At the r2SCAN+rVV10 level, the ligand transfer Cl* + HCOOH → HCOO* + HCl, which hands HCOO to a top Mg atom (originally bonded to 5 Cl) on MgCl$_2$(10$\bar{1}$4) facet (1.56 nm² surface cell) shows a length of the new O-Mg bond in the product of 1.93 Å.